Simulation summary

Task: estimate the DFT-r2SCAN result for Y3InO (#15).
Answer: DOS at E_F 0.39 per eV per atom

Task: estimate the DFT-r2SCAN result for Y3Zn (#63).
Answer: DOS at E_F 0.82 per eV per atom

Q: What does DFT-r2SCAN give for ZrNi4Al (#216)?
A: The DOS at E_F is 0.79 per eV per atom.

Q: What does DFT-r2SCAN give for Zr3NiSb7 (#62)?
A: The DOS at E_F is 0.27 per eV per atom.